{"compound": "(010)-oriented Al3CuGe2Sc2Y surface", "space_group": "Amm2", "system": "5.9 Å thin film", "method": "r2SCAN", "mean nearest-neighbor separation [Å]": 2.650, "slab thickness between the outermost nuclei [Å]": 4.590, "shortest interatomic contact [Å]": 2.559}